Calculated properties

| Compound | Symmetry | Theory | Remark | Energy of mixing from GaAlSb2 and InAlSb2 in the P-4m2 structure [meV/atom] |
|---|---|---|---|---|
| monoclinic Al3GaIn2Sb6 | C2 | r²SCAN | doubtful: it includes the strain energy of another functional's geometry | 1.477 |